Computed values

B2 cobalt monoaluminide [Pm-3m, no. 221], (110) face, 8.0 Å slab by DFT-PBEsol → mean distance to the nearest neighbour 2.419 Å, distance between the film's outermost nuclei 6.207 Å, shortest distance between two atoms 2.388 Å
Co2ZrSi2 [I4/mmm], (100) surface, 5.6 Å film by DFT-PBEsol → mean distance to the nearest neighbour 2.315 Å, distance between the film's outermost nuclei 3.962 Å, shortest distance between two atoms 2.162 Å